Crystal & Symmetry & Method & Atomic volume [Å3/atom] \\
\hline
WAl$_6$O$_{12}$ & R-3, rhombohedral & DFT-r2SCAN & 9 \\